At the DFT (LDA) level, tetragonal Ti4MoCo3 [P4/mmm] shows a density of electronic states g(E) within roughly 0.2 eV on either side of the Fermi level of 0.948 states/eV per atom. At the DFT-r2SCAN level, trigonal Hf3CrAl2C2 [P3m1] (remark: doubtful: a missing or small moment may come from starting with too little spin, or none) shows a density of electronic states g(E) within roughly 0.2 eV on either side of the Fermi level of 0.415 states/eV per atom. At the OFR2 level, tetragonal CaCrRh2 [P4/mmm] (under 3 GPa pressure) shows a density of electronic states g(E) within roughly 0.2 eV on either side of the Fermi level of 0.647 states/eV per atom, a Fermi-surface average of vF of 3.704 10⁵ m/s, a spin polarization near EF of 28.76 % and a largest on-site spin moment of 2.148 Bohr magnetons. According to HSEsol, tetragonal Y3Ru2In [P4/mmm] (uniaxially strained by +1% along [100]) has a density of electronic states g(E) within roughly 0.2 eV on either side of the Fermi level of 0.398 states/eV per atom, an E(ε) − E(0) of 0.727 meV per atom and a tension-positive uniaxial stress of 1.376 GPa. At the DFT-PBEsol level, monoclinic Hf3Ni4Zn2 [C2/m] shows a density of electronic states g(E) within roughly 0.2 eV on either side of the Fermi level of 0.675 states/eV per atom. At the DFT-r2SCAN level, tetragonal Rh5Ni2 [I4/mmm] (under 6 GPa pressure) shows a density of electronic states g(E) within roughly 0.2 eV on either side of the Fermi level of 1.276 states/eV per atom, a spin polarization near EF of -17.39 % and a largest on-site spin moment of 0.774 Bohr magnetons. At the AM05 level, trigonal PtCu3Al6 [P3m1] (+2.4% biaxial (0001) strain at constant perpendicular cell length) shows a density of electronic states g(E) within roughly 0.2 eV on either side of the Fermi level of 0.290 states/eV per atom. According to DFT-PBEsol, BaMgAg2Au3 [C2] has a density of electronic states g(E) within roughly 0.2 eV on either side of the Fermi level of 0.355 states/eV per atom, an isotropic shear modulus μ (Hill approximation) of 27.07 GPa, a Hill Young's modulus EH of 73.10 GPa, an isotropic Poisson ratio (VRH) of 0.350, a vL (polycrystal) of 3.246 km/s and a S-wave velocity of the polycrystalline material of 1.558 km/s. According to LDA+SOC, hexagonal Hf3RhMn2Al3 [P-62m] has a density of electronic states g(E) within roughly 0.2 eV on either side of the Fermi level of 0.889 states/eV per atom, a largest on-site spin moment of 1.332 Bohr magnetons and a maximum absolute m_orb over all atomic sites of 0.011 Bohr magnetons. At the rSCAN level, hexagonal Zr4PbCdC2 [P-6m2] shows a density of electronic states g(E) within roughly 0.2 eV on either side of the Fermi level of 0.429 states/eV per atom. According to DFT-r2SCAN, orthorhombic KMn2H7 [Cmmm] has a density of electronic states g(E) within roughly 0.2 eV on either side of the Fermi level of 0.151 states/eV per atom and a spin polarization near EF of -20.61 %. According to DFT-PBEsol, hexagonal BaCo2Ge [P6_3/mmc] has a density of electronic states g(E) within roughly 0.2 eV on either side of the Fermi level of 1.304 states/eV per atom, a spin polarization near EF of -38.17 % and a largest on-site spin moment of 1.239 Bohr magnetons. At the DFT-HSE06 level, monoclinic Ga3Te2Se2 [C2/m] shows a density of electronic states g(E) within roughly 0.2 eV on either side of the Fermi level of 0.198 states/eV per atom. At the rVV10+SOC level, trigonal TiVS2Se2 [P-3m1] (cell parameters taken from HfVS2Se2) shows a density of electronic states g(E) within roughly 0.2 eV on either side of the Fermi level of 0.495 states/eV per atom, a largest on-site spin moment of 1.166 Bohr magnetons and a maximum absolute m_orb over all atomic sites of 0.015 Bohr magnetons. According to r²SCAN-L, Ti4NiRh [P4/mmm] (remark: doubtful: the average over energy may be far from the value at the Fermi level itself, and can even change the other way) has a density of electronic states g(E) within roughly 0.2 eV on either side of the Fermi level of 0.697 states/eV per atom. According to DFT-PBEsol, monoclinic Mn5Fe [Cm] (biaxial ε∥ = +0.8%, (100) plane) has a density of electronic states g(E) within roughly 0.2 eV on either side of the Fermi level of 1.222 states/eV per atom, an E(ε) − E(0) of 2.331 meV per atom and an average in-plane stress (tensile positive) of 4.369 GPa.